| crystal | system | method | shortest interfacial Hf-Ru bond, adsorbate Hf to substrate Ru [Å] |
|---|---|---|---|
| HfCl4 on the bare ruthenium (10-10) surface | molecularly adsorbed at 1.09 per nm² | rev-vdW-DF2 | 2.58 |